## Ni3Si [Pm-3m], Br trapped at a vacancy of Si, Br next to 12 Ni
r²SCAN results
minimum Br-Ni distance: 2.54 Å
off-center displacement of Br from the vacancy at the nearest ideal Si site: 0.00 Å